Simulation summary

crystal	space group	functional	compression modulus [GPa]
PbRb2O3	Cmc2_1, orthorhombic	r2SCAN meta-GGA	44
CuTbSb2	P4/nmm, tetragonal	r2SCAN meta-GGA	77
InAu2Mg3	P-3m1, trigonal	r2SCAN meta-GGA	77
InNb5C2	Immm, orthorhombic	r2SCAN meta-GGA	204